| formula | case | method | remark | result |
|---|---|---|---|---|
| monoclinic ZrO2 | F_O-Mg_Zr complex, charge state -1, at the O site coordinated by 3 Zr at 2.05–2.16 Å | r²SCAN | such values missed their lab check, which had only other elements | initial-state Zr 3d BE shift vs. pristine bulk (one atom, 2.9 Å from defect center) -0.06 eV; initial-state Zr 3d BE shift vs. pristine bulk (one atom, 3.1 Å from defect center) 0.11 eV; initial-state Zr 3d BE shift vs. pristine bulk (one atom, 3.4 Å from defect center) -0.35 eV; initial-state Zr 3d BE shift vs. pristine bulk (one atom, 4.0 Å from defect center) -0.38 eV |
| gas-phase ligand exchange Pt(CH3)2(cod) + GeH4 ⟶ PtH(CH3)(cod) + GeH3CH3 | cod: 1,5-cyclooctadiene | ωB97X-D3(BJ) | - | entropy of the singlet transition state for step 2 of 2 relative to the separated reactants at 298 K and 1 bar -167.7 J/(mol K); zero-point energy contribution to the transition-state enthalpy relative to the separated reactants (singlet pathway, step 2 of 2) 9.4 kJ mol⁻¹ |
| gas-phase reaction LaCl2(NiPr2)⁻ → LaCl2 + NiPr2⁻ | - | ωB97M-V//ωB97X-D3(BJ) | not checked against measurements | energy of dissociation at 0 K 3.94 eV |
| clean copper (110) surface | ordered monolayer of the amine C8H19N (R-NH2 → RNH2*, R = octyl), 1-molecule cell, 5.58 molecules/nm² | rev-vdW-DF2 | this kind of calculation missed its lab check | monolayer thickness d between the uppermost atoms of the uncoated substrate and of the molecules, neglecting H 12.2 Å |
| reaction SiH3SiH2* → SiH3* + SiH2* on the Ru/Si termination of CsCl-type RuSi(110) precovered by Si at 8.2 per nm² | A = 0.97 nm² | optB88-vdW//rev-vdW-DF2 | not checked against measurements; the surface itself rearranges; an adsorbed state may be short-lived; a pose with a barely broken bond is lower | reaction energy E_rxn, non-interacting separate adsorbates -0.84 eV |
| free-standing rs-MgO(100) (bulk space group Fm-3m, thickness of 8 cation layers) | 2×2 slab, coverage of 4 HF per 35 Å² on each face | r2SCAN+rVV10 | not checked against measurements | surface stress along the 5.92 Å cell edge (tensile positive) 3.10 N/m; in-plane surface stress normal to the 5.92 Å lattice vector (positive = tensile) -0.47 N/m; shear surface stress along the 5.92 Å cell edge (absolute value) 0.00 N/m |
| InSb (F-43m) with C replacing 3.12% of the Sb atoms (4.5×10²⁰ cm⁻³) | periodic dopants (q = 0), undoped r2SCAN+rVV10 cell | r²SCAN | the same calculation in HSE06 missed its lab check | change in conductivity effective mass on including SOC (pristine host, rigid-band model, same hole density) 25 % |
| aqueous-phase Si-N cleavage by HF + H3PO4 in Si(NHSiH3)2(NH2)-NHSiH3 (SiN cluster model) | with 3 extra water molecules treated explicitly, 1 mol L⁻¹ preassembled etchant, via an associative pathway | r2SCAN-D4/SMD//B3LYP-D4 | this method missed its lab check; ωB97M-V's Si-N barriers are far below those from measured etch rates | overall free-energy barrier ΔG‡ (25 °C, largest climb from the reactants or any earlier minimum) 34.5 kJ mol⁻¹; log10(k_Eyring/s⁻¹) per bond at 25 °C with 1 mol/L pre-associated etchant 6.7 |
| bare Ag(111) surface | Mo atom (in ClMoO2; bonded to 2 O and Cl, and to Ag of the surface) of the adsorbed product of the step MoO2Cl2 → MoO2Cl* + Cl*, adsorption density 0.87 nm⁻² | r2SCAN+rVV10 | the product may have lower forms | r(Mo-O) 1.71 Å; r(Mo-Cl) 2.25 Å; Mo–Ag(surf) bond length 2.74 Å; height along the surface normal, measured from the adsorbate-free slab's topmost heavy atom 2.4 Å |
| InAs(110) (clean surface) | etch step CH2F2(g) → CH2F (on 1 As) + F (on 1 In) (CH2F2 breaking its C-F bond), in-plane cell area of 1.57 nm² | rev-vdW-DF2//r2SCAN+rVV10 | not checked against measurements | activation energy from the adsorbed state 0.88 eV; saddle-point energy relative to the separated-reactant asymptote 0.59 eV; energy barrier for the reverse reaction 1.24 eV; overall Ea (max. rise from any state to a later state) 0.88 eV |
| reaction CH4* → CH3* + H* on Si-terminated IrSi(011) (axes b < a < c) precovered with 10.2 F per nm² | A = 1.57 nm² | harmonic transition-state theory on r2SCAN+rVV10//rev-vdW-DF2 | the same calculation in rev-vdW-DF2 missed its lab check on clean surfaces' barriers; the surface itself rearranges; the layer rearranges into a lower form than its reference; an adsorbed state may be short-lived; the layer has a lower arrangement that the search missed; the search may have missed a lower arrangement of the layer; may include a further rebuilding of the surface; the products may have a lower form, or attract; may be too fast, as any rise to the separated fragments isn't counted; a reactant or product has no intact minimum | log10(k_rev/s⁻¹) at 300 °C, per site at unit coverages 8.7 |
| wurtzite AlN | C_Al defect, μ_tot(q = -2) = 1 μB, μ_tot(q = -3) = 0 μB, q = -2 in a metastable atomic configuration | DD-r2SCAN | one charge is never the lowest (negative U) | charge-state transition level (3−/2−) referenced to the VBM 5.21 eV; charge-state transition level (3−/2−) under the CBM 1.43 eV |